First-principles data

## tetragonal TaTiHf2N (P4/mmm), Zr_Hf, 1 of 12 replaced
r2SCAN+SOC results
mean density of states in a window of roughly ±0.4 eV centred on E_F: 0.665 states/eV per atom